Q: What does HSE06 ΔSCF on r2SCAN geometries give for Zrᵢ in monoclinic zirconium dioxide (P2₁/c) (charge 0, atom: Zr with 7 O at 2.14 to 2.44 Å and 3 Zr at 2.61 to 2.86 Å, part of the defect) (remark: such values missed their lab check, which had only other elements)?
A: The Zr 3d core-electron binding energy shift (ΔCEBE) relative to the pristine lattice is -4.34 eV.

Task: estimate the r²SCAN result for one Cl atom replacing one O atom in amorphous In-Ga oxide (In:Ga atomic ratio 1:5) (at the oxygen position bound to gallium at 1.91, 2.06 and 2.07 Å and to indium at 2.33 Å before defect formation) (remark: a learned potential made the glass; not checked against measurements; one site in one model; includes a lasting rearrangement of the glass).
Answer: reaction energy ΔE for V_O (charge 0) + ½Cl₂ → filled site (charge +1) with EF at the conduction band minimum (negative if favourable) -2.16 eV and reaction energy ΔE for V_O (charge +2) + ½Cl₂ → filled site (charge +1) with EF at the conduction band minimum (negative if favourable) -2.01 eV